First-principles data

LaInO3 (P21/m), (010) surface, 8.2 Å film by DFT (PBEsol) → E_vac − E_VBM 5.28 eV